Simulation summary

Compound & System & Theory & Ti-Ge bond length of the newly formed bond in the product [angstrom] \\
\hline
Ge(111), with one H on each top Ge atom & reaction Ge-H* + TiCl4 → Ge-TiCl3* + HCl (ligand exchange on a hydrogen-ended surface), 1.25 nm² cell & r2SCAN+rVV10 & 2.57 \\